{"compound": "RbLi2F3", "space_group": "I4/mmm", "method": "DFT-PBEsol", "shear modulus (Hill average) [GPa]": 17.31, "Young's modulus (Hill average) [GPa]": 46.43, "elastic constant C11 [GPa]": 75.99, "elastic constant C12 [GPa]": 73.62, "elastic constant C13 [GPa]": 15.27}
{"compound": "ZrNbSi2O7", "space_group": "C2", "method": "CHGNet 0.3.0 (machine-learned potential)", "shear modulus (Hill average) [GPa]": 27.15, "Young's modulus (Hill average) [GPa]": 75.56, "Poisson's ratio (Hill average)": 0.392, "longitudinal speed of sound in a polycrystal [km/s]": 5.950, "transverse speed of sound in a polycrystal [km/s]": 2.511, "elastic Debye temperature [K]": 365.7}
{"compound": "Sr2Hf3O8", "space_group": "C2/m", "method": "SevenNet-l3i5 (machine-learned potential)", "shear modulus (Hill average) [GPa]": 47.29, "Young's modulus (Hill average) [GPa]": 124.1, "highest zone-centre vibration of the computed cell [cm⁻¹]": 630.8, "Poisson's ratio (Hill average)": 0.312, "longitudinal speed of sound in a polycrystal [km/s]": 4.990, "transverse speed of sound in a polycrystal [km/s]": 2.606}
{"compound": "LaCuP", "space_group": "P63/mmc", "method": "DFT-PBEsol", "shear modulus (Hill average) [GPa]": 68.50, "Young's modulus (Hill average) [GPa]": 169.6, "elastic constant C11 [GPa]": 214.3, "elastic constant C12 [GPa]": 68.45, "elastic constant C13 [GPa]": 63.03, "elastic constant C33 [GPa]": 161.5}
{"compound": "Sr3SiO", "space_group": "Imma", "method": "PET-OMAD-S (machine-learned potential)", "shear modulus (Hill average) [GPa]": 21.85, "Young's modulus (Hill average) [GPa]": 57.05, "Poisson's ratio (Hill average)": 0.306, "longitudinal speed of sound in a polycrystal [km/s]": 4.359, "transverse speed of sound in a polycrystal [km/s]": 2.307, "elastic Debye temperature [K]": 263.1}
{"compound": "CdBi2Te2Se2", "space_group": "C2", "method": "PET-OMat-S (machine-learned potential)", "shear modulus (Hill average) [GPa]": 9.21, "Young's modulus (Hill average) [GPa]": 23.99, "Poisson's ratio (Hill average)": 0.302, "longitudinal speed of sound in a polycrystal [km/s]": 2.189, "transverse speed of sound in a polycrystal [km/s]": 1.167, "elastic Debye temperature [K]": 120.9}
{"compound": "Hf4SnPbAs6", "space_group": "I-42m", "method": "PET-OMat-S (machine-learned potential)", "shear modulus (Hill average) [GPa]": 50.11, "Young's modulus (Hill average) [GPa]": 129.0, "elastic constant C11 [GPa]": 225.3, "elastic constant C12 [GPa]": 22.18, "elastic constant C13 [GPa]": 57.84, "elastic constant C33 [GPa]": 184.2}
{"compound": "Zr2ZnAl", "space_group": "Pmmm", "method": "SevenNet-0 (machine-learned potential)", "shear modulus (Hill average) [GPa]": 26.98, "Young's modulus (Hill average) [GPa]": 73.93, "Poisson's ratio (Hill average)": 0.370, "longitudinal speed of sound in a polycrystal [km/s]": 4.671, "transverse speed of sound in a polycrystal [km/s]": 2.123, "elastic Debye temperature [K]": 266.8}
{"compound": "GeSi6C7", "space_group": "R3m", "method": "PET-OMAD-S (machine-learned potential)", "shear modulus (Hill average) [GPa]": 169.2, "Young's modulus (Hill average) [GPa]": 399.3, "elastic constant C11 [GPa]": 455.7, "elastic constant C12 [GPa]": 110.2, "elastic constant C13 [GPa]": 58.57, "elastic constant C33 [GPa]": 506.1}
{"compound": "B2NP", "space_group": "Pmn2_1", "method": "MACE-MPA-0 (machine-learned potential)", "shear modulus (Hill average) [GPa]": 92.88, "Young's modulus (Hill average) [GPa]": 236.8, "Poisson's ratio (Hill average)": 0.275, "Vickers hardness (empirical estimate) [GPa]": 14.02, "longitudinal speed of sound in a polycrystal [km/s]": 9.869, "transverse speed of sound in a polycrystal [km/s]": 5.501}
{"compound": "TiRhAu", "space_group": "C2/c", "method": "PET-OMat-S (machine-learned potential)", "shear modulus (Hill average) [GPa]": 41.28, "Young's modulus (Hill average) [GPa]": 114.7, "Poisson's ratio (Hill average)": 0.389, "longitudinal speed of sound in a polycrystal [km/s]": 4.319, "transverse speed of sound in a polycrystal [km/s]": 1.843, "elastic Debye temperature [K]": 246.9}
{"compound": "Ca3Mg3Ga2", "space_group": "P-62m", "method": "PET-OMAD-S (machine-learned potential)", "shear modulus (Hill average) [GPa]": 15.87, "Young's modulus (Hill average) [GPa]": 40.99, "elastic constant C11 [GPa]": 56.01, "elastic constant C12 [GPa]": 19.38, "elastic constant C13 [GPa]": 28.19, "elastic constant C33 [GPa]": 35.12}
{"compound": "PbSnSTe", "space_group": "P2/m", "method": "DFT-PBEsol", "shear modulus (Hill average) [GPa]": 29.21, "Young's modulus (Hill average) [GPa]": 73.93, "highest zone-centre vibration of the computed cell [cm⁻¹]": 183.9, "Poisson's ratio (Hill average)": 0.266, "longitudinal speed of sound in a polycrystal [km/s]": 3.580, "transverse speed of sound in a polycrystal [km/s]": 2.023}
{"compound": "Mg2Cd2TeS3", "space_group": "Cm", "method": "DFT-PBEsol", "shear modulus (Hill average) [GPa]": 16.10, "Young's modulus (Hill average) [GPa]": 43.77, "highest zone-centre vibration of the computed cell [cm⁻¹]": 347.9, "energy of mixing from MgCdS2 and MgCdTe2 in the Cm structure [meV/atom]": 29.42, "Poisson's ratio (Hill average)": 0.359, "longitudinal speed of sound in a polycrystal [km/s]": 4.281}
{"compound": "RbPN2", "space_group": "I4/mcm", "method": "DFT-PBEsol", "shear modulus (Hill average) [GPa]": 11.20, "Young's modulus (Hill average) [GPa]": 28.26, "elastic constant C11 [GPa]": 46.75, "elastic constant C12 [GPa]": 6.54, "elastic constant C13 [GPa]": 12.77, "elastic constant C33 [GPa]": 24.95}
{"compound": "Sc2S3", "space_group": "C2/c", "method": "PET-OMAD-S (machine-learned potential)", "shear modulus (Hill average) [GPa]": 42.36, "Young's modulus (Hill average) [GPa]": 103.2, "Poisson's ratio (Hill average)": 0.218, "longitudinal speed of sound in a polycrystal [km/s]": 6.232, "transverse speed of sound in a polycrystal [km/s]": 3.743, "elastic Debye temperature [K]": 450.8}